{"formula": "S substituting for W at the (211) twin boundary in C11b WSi2", "case": "one solute atom per 0.85 nm²", "xc": "r2SCAN", "remark": "not checked against measurements; the solute relaxes over 1 Å off that site", "solute binding energy at the most stable site relative to a substitutional site in bulk WSi2, negative if bound [eV]": -2.35}